Computed values

When F₁₂Mn₃Rb₂Sn (#166) is calculated with PBE+U, the energy of formation is -2.96 eV per atom.
When CdPbS₂ (#59) is calculated with DFT (PBEsol), the energy of formation is -0.52 eV per atom.
We ran PET-OMat-S (machine-learned potential) on Ag₃Mg₅ (#38) and found that its energy of formation is -0.14 eV per atom.
When GeHfLi (#139) is calculated with vdW-DF2 (remark: doubtful: it includes the strain energy of another functional's geometry), the energy of formation is -0.37 eV per atom.
We ran DFT (PBEsol) on CrMoN₄W₂ (#164) (remark: doubtful) and found that its energy of formation is -0.58 eV per atom.
We ran PET-MAD-S 1.6 (machine-learned potential) on GeIr₃Si₃Zr (#6) and found that its energy of formation is -0.62 eV per atom.
When Ni₃Sn (#166) is calculated with PET-OMat-S (machine-learned potential), the energy of formation is 0.33 eV per atom. As measured, Ni3Sn (LT, P63/mmc) has a formation enthalpy of -93.8 kJ/mol (298 K).
When N₄Nb₂TaV (#156) (P3m1 chemical order, 14% hetero-pairs) is calculated with PET-OMat-S (machine-learned potential), the energy of formation is -1.14 eV per atom.
We ran DFT (PBEsol) on InLi₃ (#225) and found that its energy of formation is -0.26 eV per atom.
We ran r2SCAN meta-GGA on HfSnO4 (P21/c) and found that its energy of formation is -2.87 eV per atom.
We ran DFT-LDA on LuMgO₄Y (#107) and found that its energy of formation is -3.42 eV per atom.
When CuMgSe₂ (#187) is calculated with PBE+D3 (remark: doubtful: it includes the strain energy of another functional's geometry), the energy of formation is -0.48 eV per atom.
When Al₃C₂F (#115) is calculated with DFT (PBE), the energy of formation is -0.29 eV per atom.
When Ge₂Se₃Sn (#164) is calculated with DFT (PBE), the energy of formation is -0.28 eV per atom.
We ran DFT (PBE) on InI (P63/mmc) and found that its energy of formation is -0.53 eV per atom. Measurements on InI (Cmcm) find a formation enthalpy of -116.3 kJ/mol, or -0.6027 eV/atom (298 K).
When LaAs₂ (lanthanum diarsenide) (#64) is calculated with PBE+D3(BJ), the energy of formation is -1.04 eV per atom.
We ran DFT-LDA on AgAlCu₂ (#216) and found that its energy of formation is -0.10 eV per atom.
When Ag₂Ni₃PdSn₂ (#6) is calculated with r2SCAN meta-GGA (remark: doubtful: it includes the strain energy of another functional's geometry), the energy of formation is -0.04 eV per atom.
When AuCK₅O (#160) is calculated with SevenNet-0 (machine-learned potential), the energy of formation is -0.02 eV per atom.
When Ag₃In₃Sn₂ (#25) is calculated with DFT-LDA, the energy of formation is 0.08 eV per atom.
When CoGd₂O₆Ti (#225) is calculated with r2SCAN meta-GGA (remark: doubtful: it includes the strain energy of another functional's geometry), the energy of formation is -2.90 eV per atom.
When MnFe2Pt4Ni5 (Pmmm) is calculated with DFT (PBEsol), the energy of formation is -0.18 eV per atom.
We ran PBE+D3(BJ) on GaB3N3P (P3m1) and found that its energy of formation is 0.09 eV per atom.
When Cr₂Si (#164) is calculated with DFT (PBEsol) (remark: doubtful: it includes the strain energy of another functional's geometry), the energy of formation is -0.18 eV per atom.